Calculated properties

Mg2CdF6 (R-3), pair: Cd Mg | PET-MAD, in a cluster expansion on structures that the potential relaxed and DFT didn't (remark: not scaled to DFT) | degree of antisite disorder at T = 1000 K from an ML-potential cluster expansion rescaled to DFT: 66.7 % | E_ord (MLIP-CE, scaled to DFT): 1 meV/atom
VBiO3 (Cc) | PBE+U (remark: the magnetic order is undecided) | net spin moment: 0.40 μB per atom
GaCoMn2 (Imm2) | r²SCAN | V/N: 13.1 Å3/atom
V3CN (P1) | r²SCAN | V/N: 9.9 Å3/atom
Al3CdLa2 (Pmm2) | r²SCAN | net spin moment: 0.17 μB per atom
Cu3Ag5S4 (Pmm2) | r²SCANh | ΔHf: -0.18 eV atom⁻¹
Be4OF6 (P4_2/nmc) | DD-r²SCANH | energy by which the lowest direct gap exceeds the band gap with the DD-r2SCANH functional: 0.00 eV
In2Se3 (R3m) | r²SCAN | net spin moment: 0.00 μB per atom